{"compound": "TiPtAl2", "space_group": "Fm-3m, No. 225", "method": "HISS", "D(E) averaged from about 0.2 eV below to about 0.2 eV above E_F [states/eV per atom]": 0.273, "spin polarisation near the Fermi level [%]": 64.38, "maximum spin magnetic moment on a single atom [μ_B]": 1.757}
{"compound": "Hg2Zn3S4Se", "space_group": "R3m", "method": "r²SCAN", "lowest zone-center optical phonon frequency (negative if imaginary) [cm-1]": 16.39}